one Ag atom on a free-standing 1H-WSe2 sheet with an O impurity on one Se site of the upper surface
functional: HSE06+rVV10 on r2SCAN+rVV10 geometries
remark: not checked against measurements
through-layer migration barrier for an atom landing on the upper face, relative to its landing site: 4.28 eV
energy barrier for penetration through the sheet from below, measured from the landing site: 4.20 eV